compound & space group & method & computed bandgap energy [eV] & experimental value \\
\hline
Cr₂Ra₃Se₆ & R-3c & HSE06 & 1.69 & - \\
HfHg₃Te₂Cl₆ & P2₁/c & HSE06 & 3.84 & - \\
ordered Mg₀.₂₅Cd₀.₇₅S & P-43m & DD-r²SCANH with spin-orbit coupling & 3.33 & - \\
MoLiS₂ & P-1 & HSE06 & 1.63 & - \\
FeBe3 & Pm-3m & r2SCAN & 0.00 & - \\
Al₂Fe₈Si & C2/m & r2SCAN & 0.00 & - \\
olivine FePO₄ & - & r²SCAN+U & 2.75 & - \\
high-temperature clinoenstatite (MgSiO₃) & - & DD-r²SCANH & 8.88 & MgSiO3 (enstatite, Pbca): band gap 8.8 eV (300 K, normal-incidence specular reflectance) \\
Sn₂GaSb & I-42d & HSE06 & 0.00 & - \\
PdRb₂Te₂ & Immm & HSE06 & 1.11 & - \\
Ca3Ga2Sn2SiO12 & I41/acd & HSE06 & 4.87 & - \\
VAgRb₂S₄ & Fddd & HSE06 & 2.37 & - \\
CaSrGe & Pnma & r²SCANh & 1.09 & - \\
CaAs₂P & P-1 & HSE06 & 0.19 & - \\
RaP8 & P-1 & HSE06 & 1.51 & - \\
HgAg₂GeTeSe₃ & P1 & r²SCANh & 0.81 & - \\